{"compound": "carbon (C)", "space_group": "#227", "system": "pair made of Be at a substitutional site and As at a substitutional site, charge 0, spin 1/2, about C3v symmetry, nucleus: C with 4 C at 1.52 to 1.55 Å, 2.71 Å from the atom with the most spin, mean of 3 alike", "method": "r2SCAN on HSE06 geometries", "remark": "in a test radical the isotropic part was over 25% off the all-electron value", "carbon-13 contact hyperfine coupling [MHz]": 9.12, "¹³C anisotropic hyperfine parameter b (A∥ = a + 2b) [MHz]": 2.20}
{"compound": "4H-silicon carbide", "system": "pair made of Ga incorporated on the Si sublattice and B incorporated on the Si sublattice, 4H polytype, charge -1, spin 1/2, on the hexagonal site of Si and the hexagonal site of Si, about C1 symmetry, nucleus: C with 1 B at 1.82 Å and 3 Si at 1.88 to 1.89 Å, 2.72 Å from the atom with the most spin", "method": "r2SCAN on HSE06 geometries", "remark": "in a test radical the isotropic part was over 25% off the all-electron value", "carbon-13 contact hyperfine coupling [MHz]": 48.0, "¹³C anisotropic hyperfine parameter b (A∥ = a + 2b) [MHz]": 11.6}